Simulation summary

compound & symmetry & case & method & remark & formation energy [eV] \\
\hline
arsenopyrite-type RhP2 & P21/c & neutral Rh vacancy, Rh-rich & DFT-r2SCAN & ends as P on Rh's site beside a vacancy of P & 5.2 \\
NaFe$_{3}$(SO$_{4}$)$_{2}$(OH)$_{6}$ & C2, No. 5 & neutral vacancy on the oxygen sublattice (VO), 4c site (0.1, 0.48, 0.4), under O-rich conditions & r2SCAN+U & - & 3.0 \\
rhombohedral potassium zinc phosphide (KZn4P3) & R-3m, no. 166 & neutral phosphorus vacancy defect (VP), Wyckoff position 3b (0, 0, 0.5), in the P-rich limit & DFT-r2SCAN & - & 2.2 \\
LaAlSn & I4$_{1}$md, No. 109 & neutral vacancy on the tin sublattice (VSn), Sn-rich conditions & DFT-r2SCAN & - & 1.1 \\